Computed values

1. Hf$_2$TiN$_2$Cl$_2$ (#160): r²SCAN+rVV10 width of the transparency window above the lowest plasmon 0.00 eV, hyperbolic bandwidth 0.10 eV, C* 12, L* 80, color coordinate a* 12, CIELAB yellow-blue coordinate b* 4
2. CaHf$_2$N$_3$ (#164): r²SCAN+rVV10 width of the transparency window above the lowest plasmon 0.84 eV, hyperbolic bandwidth 0.22 eV, C* 32, L* 46, color coordinate a* 32, CIELAB yellow-blue coordinate b* 3
3. NaZrSe$_2$ (#166): r²SCAN+rVV10 width of the transparency window above the lowest plasmon 0.43 eV, hyperbolic bandwidth 1.00 eV, C* 15, L* 59, color coordinate a* -14, CIELAB yellow-blue coordinate b* 3
4. Sc₄NaSe₅ (#166): r²SCAN+rVV10 width of the transparency window above the lowest plasmon 0.00 eV, hyperbolic bandwidth 0.27 eV, C* 24, L* 38, color coordinate a* 11, CIELAB yellow-blue coordinate b* -22
5. NaCuSb (F-43m): DFT (r2SCAN) width of the transparency window above the lowest plasmon 0.00 eV, hyperbolic bandwidth 0.00 eV, C* 54, L* 62, color coordinate a* 40, CIELAB yellow-blue coordinate b* 36
6. NaLi$_2$Cu$_2$S$_3$ (#164): DFT (r2SCAN) width of the transparency window above the lowest plasmon 1.87 eV, hyperbolic bandwidth 1.53 eV, C* 18, L* 32, color coordinate a* 16, CIELAB yellow-blue coordinate b* -7
7. LiCa$_2$CuSb$_4$ (#115): r²SCAN+rVV10 width of the transparency window above the lowest plasmon 0.00 eV, hyperbolic bandwidth 0.17 eV, C* 38, L* 79, color coordinate a* -6, CIELAB yellow-blue coordinate b* 37
8. BaZnI (#164): r²SCAN+rVV10 width of the transparency window above the lowest plasmon 0.00 eV, hyperbolic bandwidth 0.59 eV, C* 32, L* 61, color coordinate a* 10, CIELAB yellow-blue coordinate b* 31
9. LiPt$_2$Al$_4$ (#166): DFT (r2SCAN) width of the transparency window above the lowest plasmon 0.00 eV, hyperbolic bandwidth 0.00 eV, C* 61, L* 90, color coordinate a* -11, CIELAB yellow-blue coordinate b* 60
10. BaCaCu$_2$Si$_2$ (#164): DFT (r2SCAN) width of the transparency window above the lowest plasmon 0.00 eV, hyperbolic bandwidth 0.06 eV, C* 8, L* 80, color coordinate a* -2, CIELAB yellow-blue coordinate b* 8
11. Sc$_3$NiC$_4$ (#71): DFT (r2SCAN) width of the transparency window above the lowest plasmon 0.00 eV, hyperbolic bandwidth 0.23 eV, C* 7, L* 71, color coordinate a* 3, CIELAB yellow-blue coordinate b* 6
12. antifluorite Be2B (Fm-3m): DFT (r2SCAN) width of the transparency window above the lowest plasmon 1.67 eV, hyperbolic bandwidth 0.00 eV, C* 0.00, L* 98, color coordinate a* 0.00, CIELAB yellow-blue coordinate b* 0.00
13. Sc3RuC4 (Immm): DFT (r2SCAN) width of the transparency window above the lowest plasmon 0.00 eV, hyperbolic bandwidth 0.11 eV, C* 1, L* 72, color coordinate a* 1, CIELAB yellow-blue coordinate b* 0.00
14. Ba4Sb5Br2 (I4/mmm): DFT (r2SCAN) width of the transparency window above the lowest plasmon 0.00 eV, hyperbolic bandwidth 2.10 eV, C* 34, L* 77, color coordinate a* 2, CIELAB yellow-blue coordinate b* 34
15. PbMo$_2$O$_6$ (#123): DFT (r2SCAN) width of the transparency window above the lowest plasmon 1.03 eV, hyperbolic bandwidth 0.45 eV, C* 21, L* 43, color coordinate a* 21, CIELAB yellow-blue coordinate b* -3
16. NaLi$_2$Cu$_2$P$_2$ (#186): DFT (r2SCAN) width of the transparency window above the lowest plasmon 0.21 eV, hyperbolic bandwidth 1.05 eV, C* 14, L* 58, color coordinate a* -12, CIELAB yellow-blue coordinate b* -7